Simulation summary

## (111) face of TiN with NH filling all positions of the missing next nitrogen layer, B atom (bonded to 3 F, and to N of the surface) of intact adsorbed BF3, surface coverage 1.08 nm⁻²
r2SCAN ΔSCF on r2SCAN+rVV10 geometries results
remark: its lab check passed, but had no case like this; an idealized termination
EB(B 1s) (EF = 0, calibrated to one experimental line): 193.29 eV

## gaseous Sc(SiHBrCl)Br2
ωB97X-D3(BJ) results
remark: a species has a lower isomer
electric dipole moment: 2.04 D

## monoclinic hafnia in P2_1/c, no. 14, lithium–sulfur complex (Li_i–S_O), charge state +1, at the O site coordinated by 3 Hf at 2.04–2.14 Å
r2SCAN results
Q_Hf (Bader, single atom at r = 3.0 Å from the defect centre): 2.55 e
Q_O (Bader, single atom at r = 3.0 Å from the defect centre): -1.35 e
O Bader charge (mean of 2 atoms, 3.1 Å from defect centre): -1.32 e
Q_O (Bader, single atom at r = 3.2 Å from the defect centre): -1.29 e
Q_Hf (Bader, single atom at r = 3.3 Å from the defect centre): 2.63 e
Q_Hf (Bader, single atom at r = 3.6 Å from the defect centre): 2.66 e

## reaction of the SiGe model cluster GeH(SiH3)(OH)-SiH3 with OH⁻ and N(CH3)4⁺ in water that breaks the Ge–Si bond, explicit solvation by 3 extra waters, 1 molar etchant in preassociated form, direct channel, not via an adduct
B3LYP-D4/C-PCM results
remark: this method missed its lab check; ωB97M-V's barriers for Ge and SiGe are far above those from measured etch rates
Gibbs free energy at 25 °C of the upper point relative to the lower point (points taken from the ωB97M-V barrier): 86.6 kJ mol⁻¹

## Sb_4 on clean rutile TiO2(110), lowest-energy isomer identified, without surface reaction
PBEsol results
remark: the same calculation in r2SCAN+rVV10 missed its lab check; depends on the slab's thickness
energy gain per atom on clustering of isolated adatoms (positive if clustering is favourable): 1.10 eV
single-atom removal energy, referenced to an isolated adatom on the surface: 1.35 eV
average energy per atom needed to remove all atoms of the cluster from the surface to vacuum as free atoms: 2.71 eV
E_2 + E_2 − EN (adsorbed clusters, N the total number of atoms): 2.23 eV

## Si(100)-(2×1), with one H on each dimer atom, etch step (*Si)2(*SiH)Si• + CCl4(g) → (*Si)2(*SiH)SiCl + CCl3(g) (the dangling bond taking Cl from CCl4), 1.18 nm² cell
r2SCAN+rVV10 results
new Si-Cl bond length in the product: 2.08 angstrom

## the gas-phase ligand exchange Mo((CH3)3CN)2Cl2 + BH3 → MoH((CH3)3CN)2Cl + BH2Cl
PW6B95-D3(BJ)//ωB97X-D3(BJ) results
remark: not checked against measurements
ΔH_rxn at 298 K: 25.7 kJ mol⁻¹

## Si0.5Ge0.5(001)-2×1 (clean), band of the antisymmetric deformation of SiH3 bonded to Si (2 modes per cell) at the reacting site after the step Si2H6(g) → Si2H5* + H* (at the two atoms of one dimer (bare Si and bare Si)), cell area 2.5 nm²
PBEsol results
remark: not checked against measurements; the product may have lower forms
IR band intensity per simulation cell (electric field along the surface normal): 51 km/mol

## monoclinic ZrO2 in P21/c, La on Zr's site next to N on O's site, charge +1, spin 1/2, on the O site with 3 Zr at a mean 2.09 Å, about C1 symmetry
HSE06 results
combined contribution of all lanthanum atoms to the net spin magnetisation: 0.00 electrons
combined contribution of all nitrogen atoms to the net spin magnetisation: 0.77 electrons
combined contribution of all oxygen atoms to the net spin magnetisation: 0.22 electrons
combined contribution of all zirconium atoms to the net spin magnetisation: 0.01 electrons

## HZO in Pc, no. 7, yttrium–fluorine complex (Y_Zr–F_O), polar orthorhombic phase, Hf and Zr in alternate (001) planes, charge +1, spin 1/2, on the O site with 1 Hf and 2 Zr at a mean 2.11 Å, about C1 symmetry, nucleus: O with 2 Hf at 2.12 to 2.17 Å, 1 Y at 2.37 Å and 1 O at 2.39 Å, with the most spin
HSE06 results
remark: a lower, rearranged state exists
p-orbital spin population in the atom's PAW sphere: 0.558 electrons

## fluorinated β-Ga2O3(010), with 11.6 F per nm², ligand transfer F* + SiF3Cl → Cl* + SiF4, which hands Cl to a top Ga atom (originally bonded to 3 F and 2 O), 1.37 nm² cell
rev-vdW-DF2//r2SCAN+rVV10 results
remark: not checked against measurements; the ligand ends on another atom; the surface is metastable, as it has a lower form
reaction energy from the separated reactants to the separated products: -0.85 eV

## near-interfacial V_O in an amorphous La2O3/SiO2 bilayer, both layers amorphous, 1.2 Å into the amorphous SiO2 from interface 1, total charge 0, reaction: Si-Si + H2O → Si-OH + H-Si
RPBE results
remark: one path at one site in one model; a route with other bond changes is lower; not checked against measurements
transition-state energy relative to the isolated neutral site and gas-phase H2O: 1.95 eV

## hafnium nitride in Fm-3m, no. 225, vacancy-mediated iron diffusion, substituting for Hf, as a complex with a vacant Hf site
RPBE on r2SCAN geometries results
remark: not checked against measurements; activation energies built on it missed their lab check
3D migration barrier: 2.81 eV
energy of the highest solute–vacancy exchange transition state above the lowest-energy solute–vacancy pair: 2.81 eV

## C in Fd-3m, Cl on C's site, net spin 1 μB at charge +2 and 2 μB at charge +1
HSE06 results
remark: the spin is unsure; the carrier changes its orbital on the way; such barriers missed their lab check, and real ones can be far lower
Eb (Marcus), hole capture, q = +1: 0.15 eV

## a-In–Ga–Zn–O with cation ratio In:Ga:Zn = 4:2:3, O atom (of those within 4 Å) whose 1s level changes most at an O vacancy (charge +2)
r2SCAN with a full core hole results
remark: such values missed their lab check; a learned potential made the glass; some sites aren't minima in HSE06; some sites include a lasting rearrangement of the glass
site-matched ΔE0 of the O K edge onset relative to the pristine host, averaged over 5 sites bonded to 2 In, 1 Ga and 1 Zn: 0.11 eV
O K-edge NEXAFS onset shift from the defect-free reference at the same atom, averaged over 3 sites with 3 In nearest neighbors: -0.03 eV
chemical shift of the O K-edge NEXAFS onset from the same atom's defect-free value, mean across the 3 sites with 3 In and 1 Zn in the first coordination shell: -0.50 eV
O K-edge absorption centroid shift relative to the same atom without the defect, averaged over 24 sites: -0.07 eV
O K-edge XAS center-of-mass shift relative to the same atom with no defect (bottom of the range over 24 sites): -0.50 eV
maximum signed shift among 24 sites of the O K-edge NEXAFS centroid from that of the same atom in the defect-free cell: 0.39 eV

## C-type yttria, oxygen–zirconium complex (O_i–Zr_Y), global-minimum configuration found for each charge state
HSE06 results
remark: not checked against measurements
(2-/-) defect level above the top of the valence band: 5.59 eV
pressure coefficient of the energy separation from the VBM up to the (-1/-2) level: 24 meV/GPa
d[EC − ε(-1/-2)]/dP: 5 meV/GPa